We ran HSE on the (100) surface plane of GdFeO3-type BiMnO3 (11.2 Å thin film) (remark: doubtful: it includes the strain energy of another functional's geometry) and found that its γ_surf is 0.18 J/m^2.
We ran MACE-MPA-0 (machine-learned potential) on the (110) surface of La3Ag4Sn2Ge2 in C2/m (6.5 Å film) and found that its γ_surf is 0.88 J/m^2.
We ran r²SCAN on the (110) surface plane of RuCo4Ni3 in Pmm2, No. 25 (10.1 Å thin film) (remark: doubtful) and found that its γ_surf is 2.17 J/m^2.
When the (101) surface plane of Ba2Sr2Zn in I4/mmm, No. 139 (12.1 Å thin film) is calculated with PET-OMAD-S (machine-learned potential), the γ_surf is 0.36 J/m^2.
When the (110) surface of InAl5 in P4/mmm (6.3 Å film) is calculated with HSE (remark: doubtful: it includes the strain energy of another functional's geometry), the γ_surf is 0.72 J/m^2.
When the (101) surface plane of TaW4Mo5 in P4/mmm, No. 123 (6.2 Å thin film) is calculated with PET-MAD-S 1.6 (machine-learned potential), the γ_surf is 3.66 J/m^2.
We ran r2SCAN+SOC on the (11-20) surface plane of Au2AgInSb in P3m1, No. 156 (4.3 Å thin film) (remark: doubtful: it includes the strain energy of another functional's geometry) and found that its γ_surf is 0.57 J/m^2.
We ran PET-OMat-S (machine-learned potential) on the (100) surface plane of VIr8Ni2 in C2/m, No. 12 (13.0 Å thin film) and found that its γ_surf is 2.52 J/m^2.
We ran MEAM (force field) on the (110) surface of Mn5Fe2Ni3 in P4/mmm (8.0 Å film) and found that its γ_surf is 1.33 J/m^2.
When the (100) surface plane of MnFeCoNi in I-4m2, No. 119 (5.2 Å thin film) is calculated with HSE (remark: doubtful: it includes the strain energy of another functional's geometry), the γ_surf is 0.76 J/m^2.
When the (11-20) surface plane of InSnBr3 in R3c, No. 161 (8.0 Å thin film) is calculated with GGA-PBEsol, the γ_surf is 0.10 J/m^2.
We ran r²SCAN on the (10-10) surface of Mg6Pt2Ag in P-3m1 (8.0 Å film) and found that its γ_surf is 1.10 J/m^2.